Within PBE, tetragonal intermetallic Ru2Al3 [No. 139] is found to have a lattice parameter along the a axis of 3.101 Å and a unit-cell edge length c of 14.36 Å.